DFT results

compound & case & method & remark & barrier to reach the tetragonal phase [meV per formula unit] \\
\hline
polar orthorhombic (Pca21) ZrO2 with Al on 12.5% of the cation sites and compensating vacancies on 3.12% of the O sites & (111) film at 0% biaxial strain, one quasi-random Zr28Al4O62 cell, uniform polarization reversal through the tetragonal structure & r2SCAN+rVV10 & not checked against measurements; the polar phase is strongly distorted; the tetragonal structure is distorted; the reversed state isn't stable & 9.8 \\
Pca21-phase ZrO2 doped with 6.25% Al and 3.12% Si (cation-site basis) and containing 1.56% compensating O vacancies (O-site basis) & stress-free, one quasi-random Zr29Al2SiO63 cell, uniform polarization reversal through the tetragonal structure & r2SCAN+rVV10 & not checked against measurements; the polar phase is strongly distorted; the reversed state isn't stable & 3.2 \\
polar orthorhombic (Pca21) Hf0.5Zr0.5O2 with Ga on 12.5% of the cation sites and compensating vacancies on 3.12% of the O sites & (111) film at +2% biaxial strain, one quasi-random Hf14Zr14Ga4O62 cell, uniform polarization reversal through the tetragonal structure & r2SCAN+rVV10 & not checked against measurements; the polar phase is strongly distorted; the tetragonal structure is distorted; the reversed state isn't stable & 9.4 \\